DFT-r2SCAN predicts that B2 ScAg (space group Pm-3m) (at 7.5 GPa) has a bulk resistivity at room temperature of 17.4 micro-ohm cm.